Calculated properties

NiNbGe2 (space group P4/nmm), neutral Ni interstitial, 32-atom cell, from the pure elements by MACE-MPA-0 (machine-learned potential) → formation energy 0.73 eV
BaYF5 (space group P4/mmm), neutral Ba vacancy, 28-atom cell, from the pure elements by PBEsol → formation energy 13.39 eV
Tl2SeBr6 (space group I4/m), neutral selenium vacancy, 36-atom supercell, elemental reference states by r2SCAN+rVV10 → formation energy 2.83 eV
MgRhCu2 intermetallic (space group P4/mmm), neutral nitrogen interstitial, 32-atom supercell, elemental reference states by PBEsol → formation energy 0.25 eV
silver chromium gallium fluoride (Ag2CrGaF8) (space group Cmmm), neutral fluorine vacancy (next to 1 Cr), 24-atom supercell, elemental reference states by PBEsol → formation energy 4.18 eV
YbMgGe (space group Pnma), neutral Yb vacancy, 24-atom cell, from the pure elements by r2SCAN (remark: doubtful) → formation energy 2.17 eV
Ge5Si3 (space group Amm2), neutral silicon interstitial, 48-atom cell, Ge-rich growth conditions by vdW-DF3-opt2 (remark: doubtful: it includes the strain energy of another functional's geometry) → formation energy 3.63 eV
Zr2PdNi3In2 intermetallic (space group P-4m2), neutral zirconium-on-indium antisite defect, 32-atom supercell, elemental reference states by PET-OMat-S (machine-learned potential) → formation energy 0.11 eV
MgSc3Pd12 intermetallic (space group P4/mmm), neutral scandium vacancy (site 2 of 2), 32-atom supercell, elemental reference states by PET-OMat-S (machine-learned potential) → formation energy 4.68 eV
gallium aluminum nitride (Ga3Al4N7) (space group C2/m), neutral aluminum vacancy (site 1 of 2), 42-atom supercell, elemental reference states by PET-OMat-S (machine-learned potential) → formation energy 6.70 eV
scandium hafnium tantalum carbide (ScHf2TaC4) (space group P2/m), neutral hafnium vacancy (site 1 of 2), 32-atom supercell, elemental reference states by SevenNet-0 (machine-learned potential) → formation energy 7.57 eV
yttrium scandium gallium nitride (YSc2Ga3N6) (space group C2/m), neutral gallium vacancy (site 1 of 2), 36-atom supercell, elemental reference states by LDA (remark: doubtful: it includes the strain energy of another functional's geometry) → formation energy 5.94 eV
magnesium thallium tin telluride (MgTl2SnTe4) (space group I-42m), neutral tin interstitial, 32-atom supercell, elemental reference states by LAK (remark: doubtful: it includes the strain energy of another functional's geometry) → formation energy 3.10 eV
Ti6Bi2As (space group P31m), neutral As-on-Bi antisite, 27-atom cell, from the pure elements by HSE06 (remark: doubtful: it includes the strain energy of another functional's geometry) → formation energy -1.51 eV
silver copper tin selenide (AgCu2SnSe4) (space group I-42m), neutral selenium vacancy, 32-atom supercell, elemental reference states by r2SCAN → formation energy 1.58 eV
InGa6P2As5 (space group Cm), neutral gallium vacancy (site 1 of 6), 28-atom supercell, elemental reference states by mBEEF (remark: doubtful: it includes the strain energy of another functional's geometry) → formation energy 4.04 eV